{"formula": "Ti3Ir2NiGa3", "sg": "No. 189", "xc": "HSE06", "density of states within about 0.2 eV of the Fermi level [states/eV per atom]": 0.100}